Sn3Se2Te [I4/mmm], under biaxial strain of +2% in the (100) plane, other dimensions fixed by PBEsol → ΔE vs. the undeformed cell 7.924 meV atom⁻¹, avg. in-plane stress (+ = tension) 2.149 GPa
In4Ga2N3As3 [Cm] by PBE → ρ 5.890 g/cm³, avg. NN distance rNN 2.239 Å, a-axis length 16.79 Å, length of lattice vector b 3.862 Å, unit-cell parameter c 7.742 Å, lattice angle β of the conventional cell 103.5 deg
Li4VH4 [I4/m] by PBE (remark: not the ground state) → net spin moment 0.33 μ_B/atom
GaAlAsSb [R3m] by r²SCAN+rVV10 → elastic stiffness c13 31.50 GPa, elastic stiffness c33 132.9 GPa, elastic stiffness c44 33.86 GPa, polycrystalline Poisson's ratio ν (Hill average) 0.251, empirical Vickers hardness estimate 5.904 GPa, longitudinal acoustic velocity (polycrystalline average) 4.965 km s⁻¹
Ni4InBi [P-6m2] by r2SCAN → a-axis length 4.330 Å, unit-cell parameter c 5.295 Å, ρ 10.79 g/cm³, avg. NN distance rNN 2.518 Å
Zr5Bi3Sb [P6_3/mcm] by MACE-MPA-0 (machine-learned potential) → bulk modulus B 99 GPa
Ta2Ru2IrCo3 [C2/m] by MACE-MPA-0 (machine-learned potential) → bulk modulus B 265 GPa
BaSrHf2O6 [Imm2] by r2SCAN → CBM effective mass 0.59 m_e
GaTaN2O [C2/m] by PBEsol → calculated Eg 1.17 eV
Sn2GeSiO8 [C2] by MACE-MPA-0 (machine-learned potential) (remark: without LO-TO splitting) → ω_max(Γ) 943 cm-1
In2Al2GaP5 [C2] by PBEsol → volume per atom 22.1 Å3/atom
HfSnS2Se2, two-dimensional structure, -2% in-plane uniaxial strain perpendicular to the shortest lattice vector by HSE06 → calculated smallest direct gap 1.204 eV
Ge3SiO8 [Immm] by MACE-MPA-0 (machine-learned potential) → volume per atom 9.3 Å3/atom
SnSi2 [I4/mmm] by PBEsol+SOC (remark: doubtful: it includes the strain energy of another functional's geometry) → structural energy difference relative to the C2/m form 190.5 meV atom⁻¹
SiGe [P3m1] by HSEsol → calculated Eg 0.94 eV; vs expt.: Si0.5Ge0.5 (alloy, amorphous): optical gap = 1.45 eV (film, hydrogenated a-Si,Ge:H, about 50 at.% Ge, glow discharge, Tauc plot)
lead selenite, two-dimensional structure, -1.5% equibiaxial in-plane strain by WC → directionally averaged hole effective mass (harmonic mean) 2.336 m_e